Simulation summary

Formula  System  Functional  Remark  Bond angle θ(Si-H-Zr) [degrees]
zircon-type ZrSiO₄  H–vacancy defect pair (Hᵢ–Va(O)), charge +1, Cs symmetry, atom: the defect's H, with 1 Si and 1 Zr as neighbours  r2SCAN  the H fills the vacancy  160